Calculations on HF-induced splitting of Si(OSiH3)(OH)2-OSiH3 (SiO2 model cluster) at its Si–O bond under aqueous conditions (1 further explicit water, etchant at 1 mol/L, associative path) with ωB97M-V/SMD//B3LYP-D4 (remark: this method missed its lab check) yield a ΔEel(separated reactants → reactant complex) of -24.7 kJ/mol, an electronic energy of TS1 (Si–F bond formation and 2 H transfers) relative to the separated reactants of 18.7 kJ/mol, a first-intermediate (adduct) electronic energy relative to the free reactants of -34.4 kJ/mol, a relative electronic energy of TS2 (2 H transfers, separated reactants as zero) of 5.5 kJ/mol, an electronic energy of the addition intermediate Int2 relative to the separated-reactant asymptote of -20.0 kJ/mol and a relative electronic energy of TS3 (Si-O scission, separated reactants set to zero) of -16.7 kJ/mol.
Calculations on the P21/c monoclinic phase of ZrO2 with Al dopants on 6.25% of cation sites and W co-dopants on 3.12% (cell and ions relaxed to zero stress, single Zr29Al2WO64 SQS cell) with LDA yield a one third of the trace of the static dielectric tensor at fixed strain of 19.8, a smallest eigenvalue of the static εr tensor at zero strain change of 16.3, an intermediate principal clamped static permittivity ε^S of 20.6 and a largest principal static dielectric constant at fixed strain of 22.5.
With r²SCAN+rVV10, we obtain for tetrakis(dimethylamido)hafnium adsorbed on a full inhibitor layer of iodoethane (bound by EtI → C2H4* + I* + ½ H2; 2.5 per nm²), less one molecule per cell, on clean Ru(0001) (A = 1.57 nm² per cell) (remark: the inhibitors move aside, over an unknown barrier) a closest N···Ru contact, N of the molecule to Ru of the surface of 2.21 Å, a closest Hf···Ru contact, Hf of the molecule to Ru of the surface of 2.86 Å, a precursor Hf height above the top non-hydrogen atom of the undisturbed layer of 0.4 Å and a net Bader charge of the adsorbed molecule of 0.05 e.
With r²SCAN on r²SCAN+rVV10 geometries, we obtain for a surface Cu atom (bonded to 9 Cu, and to Ge of the adsorbate; level with the adsorbate-free surface's top heavy atom; one of 2 alike) beside reacted GeH4 (split into GeH3 (on Cu) and H (on Cu)) on clean Cu(111) (at a coverage of 1.14/nm²) (remark: other products may be lower) a Bader atomic charge q(Cu) in the electronic ground state of 0.01 e, a Q_Bader of Cu (final state, incl. core-hole charge) of 0.51 e and a peak-to-peak variation of the initial-state copper 2p3/2 shift among like atoms of 0.21 eV.
Calculations on Al-terminated RuAl(100) with an adlayer of CH3C (in-plane cell area 1.07 nm²) with rev-vdW-DF2 yield a work function for an areal density of 0.9 adsorbates per nm² of 3.53 eV, an average net Bader charge on each adsorbate at 0.9 nm^-2 of -1.70 e, a work function for an areal density of 2.8 adsorbates per nm² of 3.46 eV, an average net Bader charge on each adsorbate at 2.8 nm^-2 of -1.75 e, a work function for an areal density of 3.7 adsorbates per nm² of 3.38 eV and an average net Bader charge on each adsorbate at 3.7 nm^-2 of -1.71 e.
Calculations on the 180° DW on (11-20) in wurtzite-type Al0.833Ga0.167N (armchair inversion domain boundary, single random configuration of 240 sites) with r²SCAN+rVV10 yield a mean Al bond length inside a domain of 1.890 Å, a mean Ga bond length inside a domain of 1.940 Å, a mean Al bond length at the domain wall of 1.883 Å and a mean Ga bond length at the domain wall of 1.934 Å.
With LDA on PBEsol geometries, we obtain for randomly placed interstitial N atoms in Ti (space group P63/mmc) (3.1 per 100 lattice sites) an electronic density of states at the Fermi energy, N(EF) of 0.89 states/(eV atom).
Calculations on the reaction Ti(NH2)Br2* → Ti(HBr)(NH)Br* on N/Ti-terminated TiN(100) with optB88-vdW//rev-vdW-DF2 (remark: the same calculation in rev-vdW-DF2 missed its lab check; probably too high; only an estimate, as no saddle converged) yield a forward activation barrier from the adsorbed reactant of 2.90 eV.
Calculations on missing O atom with H added, near the boundary of amorphous Al2O3 on amorphous InGaZn4O7 (0.1 Å deep in a-Al2O3, measured from interface 1) with HSE06 (remark: one site in one model; one charge is only metastable; the passivant doesn't stay bonded at the defect; a nearby site is lower; a lower state of another sort isn't counted; includes a wider rearrangement of the stack; its depth differs with its charge; this method missed its lab check) yield an E(+3/+2) − EV, with EV of amorphous InGaZn4O7 of 3.79 eV.
Calculations on vanadium incorporated on the Ta sublattice in B-Ta2O5 with DD-RSH-CAM (remark: less sure for a partly filled d or f shell; the carriers may be the host's own; a charge may not be stable; this method missed its lab check) yield an ε(2+/0) − Ev of 1.84 eV and an Ec − ε(2+/0) of 3.81 eV.
With rev-vdW-DF2, we obtain for MoCp(CO)(NO) adsorbed on Mo(111) a net adsorbate charge (Bader partitioning of the electron density) of -1.97 e, a ΔWF on adsorption, 1.55 nm² per adsorbate of -0.28 eV and a harmonic ν_max of the adsorbate of 3155 cm-1.
Calculations on heavily gallium-doped Si3Ge (P-4m2) with 4.17% silicon-site substitution (1.5×10²¹ cm⁻³) (ordered alloy, periodic array of neutral dopants, site beside 2 Si and 2 Ge, at the undoped r2SCAN lattice, site symmetry mm2, no spin-orbit coupling) with TASK on r²SCAN geometries (remark: not checked against measurements; another form is close in energy, and other methods may prefer it) yield a VBM energy of the doped crystal relative to the pristine VBM, after alignment at the host cores of 0.220 eV, a VBM spectral weight of 94 %, a gallium character of the valence band edge of 6.5 %, a change in CBM energy due to doping, with the host atom cores as reference of 0.124 eV, a conduction-band-edge spectral weight after doping of 98 % and a CBM weight on Ga of 2.5 %.